Simulation summary

| Crystal | Space group | Case | Functional | Calculated bandgap [eV] |
|---|---|---|---|---|
| HfTiSnS₆ | R3, #146 | - | HSE06+D3 | 1.34 |
| MgPb₃Sn₂Se₆ | P3m1, #156 | ε_[11-20] = +1%, uniaxial | SCAN | 0.18 |